First-principles data

- amorphous mixed oxide of indium, gallium and zinc in the atomic proportions 2:1:2, O atom (bonded to 2 In and 2 Zn; 3.59 Å from the defect) at an O vacancy holding two H (charge 0; as two H on metals; the missing O was bonded to 2 In, 1 Ga and 1 Zn; nearest metals Zn at 1.9 Å, In at 2.2 Å, Ga at 2.3 Å, In at 2.6 Å and Zn at 3.1 Å): r²SCAN (remark: such values missed their lab check; a learned potential made the glass; includes a lasting rearrangement of the glass) C_Q (e²qQ/h) of ¹⁷O 2.05 MHz, asymmetry parameter η of the electric field gradient tensor 0.62